{"formula": "GaAlAsP", "sg": "Cm", "xc": "HSE", "remark": "doubtful: it includes the strain energy of another functional's geometry", "excess enthalpy over a mechanical mixture of Cm GaAlAs₂ and Cm GaAlP₂ [meV per atom]": 2.320}